Computed values

DFT (r2SCAN) gives a neutral W vacancy in TaWN2 in Pmm2 (32-atom cell) a mean outward relaxation of the nearest neighbours around the defect of 0.067 angstrom and a max. displacement of host atoms of 0.082 angstrom.